With ωB97M-V//ωB97X-D3(BJ), we obtain for dissociative electron ionisation of an isolated MgI(NH2) molecule giving neutral Mg(NH2), I⁺ and 2 outgoing electrons (remark: not checked against measurements) a thermochemical threshold at 0 K of 13.85 eV.